Simulation summary

DD-PBE0 run on fluorine-on-oxygen substitutional defect in In2O3 (amorphous), in place of an O atom that had three In neighbors at 2.07, 2.08 and 2.14 Å, Fermi level at the bottom of the conduction band, with 1/2 F2 and 1/2 O2 as references (remark: a learned potential made the glass; not checked against measurements; one site in one model) finished: formation energy (charge +1) = -1.69 eV